Calculations on N on O's site next to N on O's site in monoclinic HfO2 [P21/c] (charge +3, spin 1/2, on the O site with 3 Hf at a mean 2.08 Å and the O site with 3 Hf at a mean 2.08 Å, about C1 symmetry, nucleus: Hf with 6 O at 2.03 to 2.23 Å and 1 N at 2.46 Å, 2.46 Å from the atom with the most spin) with PBEsol on HSE06 geometries (remark: the isotropic part lacks core polarization) yield an isotropic ¹⁷⁷Hf hyperfine coupling a of 22.1 MHz and an axial ¹⁷⁷Hf hyperfine coupling b (A∥ = a + 2b) of 3.22 MHz.